{"compound": "RuPt2(001) surface", "space_group": "I4/mmm, #139", "system": "d_slab = 17.5 Å", "method": "PBEsol", "electron work function [eV]": 5.58}
{"compound": "W2MoVO8(010) surface", "space_group": "Cmmm, #65", "system": "d_slab = 6.8 Å", "method": "WC", "remark": "doubtful", "electron work function [eV]": 5.40}
{"compound": "Zn2CrAl3O8", "space_group": "R-3m", "system": "neutral Cr-on-Zn antisite, 28-atom cell", "method": "r2SCAN", "avg. 1NN radial relaxation around the defect (+ outward, − inward) [angstrom]": 0.037, "largest displacement of a host atom [angstrom]": 0.069}
{"compound": "FeSi-type RuSi", "space_group": "P213", "system": "Cr substituting for Ru, 1 in 16", "method": "LDA", "substitution energy E_sub [eV]": 0.85}
{"compound": "Ti3Ni4Si4", "space_group": "C2/m, #12", "system": "point defect Mn_Ti (6-fold site), on 1 of 9 sublattice sites", "method": "r2SCAN+rVV10", "substitution energy E_sub [eV]": 1.53}
{"compound": "Ba2SrAu3Zn6Ga3", "space_group": "Fmm2, #42", "method": "MACE-MPA-0 (machine-learned potential)", "formation energy [eV atom⁻¹]": -0.43}
{"compound": "Zr3TiVN5", "space_group": "Imm2, #44", "method": "MACE-MPA-0 (machine-learned potential)", "remark": "not the ground state", "formation energy [eV atom⁻¹]": -1.54}
{"compound": "Pd6AgGa2", "space_group": "Fmmm, #69", "method": "r2SCAN", "compression modulus [GPa]": 161}
{"compound": "Ga2AsSb", "space_group": "Cm, #8", "system": "point defect Zn_Ga (site 4 of 8), on 1 of 24 sublattice sites", "method": "PBEsol", "substitution energy E_sub [eV]": 0.38}
{"compound": "Ag2HgSe2", "space_group": "C2/m, #12", "system": "point defect Hg_i^{0}, pure-element reservoirs, 35-atom supercell", "method": "LDA", "remark": "doubtful: it includes the strain energy of another functional's geometry", "formation energy [eV]": 0.19}
{"compound": "BeZn2Hg2Te5", "space_group": "Pm, #6", "method": "PET-OMAD-S (machine-learned potential)", "atomic volume [Å3/atom]": 29.3}
{"compound": "A15 Nb3Sn", "space_group": "Pm-3n, #223", "system": "point defect Co_Nb, on 1 of 24 sublattice sites", "method": "r2SCAN", "DOS within ~0.4 eV of EF [states/eV per atom]": 0.966}